Calculated properties

- BaZn2AgSi (I4mm): SOGGA formation energy -0.26 eV/atom
- Nb₂HfSi₂C₅ (P3m1): PBEsol elastic constant C33 383.0 GPa, elastic constant C44 17.35 GPa, Poisson's ratio (Hill average) 0.372
- Al₂AuZr (P4/mmm): LDA volume 16.8 Å³/atom
- MoMg₃P₄ (Pmn2₁), +1% strain along [100], no Poisson relaxation: LAK calculated smallest direct gap 1.316 eV
- GaPdBaSi₂ (I4mm): PET-OMAD-S (machine-learned potential) volume 20.1 Å³/atom
- ZnNaRbF₆ (P312): optPBE-vdW (remark: doubtful: a missing or small moment may come from starting with too little spin, or none) density of states within about 0.2 eV of the Fermi level 2.031 states/eV per atom
- La₂AsS (P4/mmm): N12 density of states within about 0.2 eV of the Fermi level 0.489 states/eV per atom, mean Fermi velocity 5.163 10⁵ m/s, shear modulus (Hill average) 42.22 GPa, Young's modulus (Hill average) 106.7 GPa, elastic constant C11 127.2 GPa, elastic constant C12 73.62 GPa
- TaNbGe (Fmmm): HISS+SOC calculated band gap 0.00 eV
- In4AlAsBi4 (R3m): r2SCAN (remark: doubtful) lattice thermal conductivity along the c axis at 300 K 3.416 W/(m K)
- CoPdO₂ delafossite: PBEsol (remark: doubtful: two programs disagree under PBEsol) mean Fermi velocity 4.934 10⁵ m/s
- ZrAg₃NaSe₄ (P4̄3m): r2SCAN+rVV10 volume 27.3 Å³/atom
- CsH2N (Cm), +1% biaxial strain in the (100) plane: HSE06 calculated band gap 3.09 eV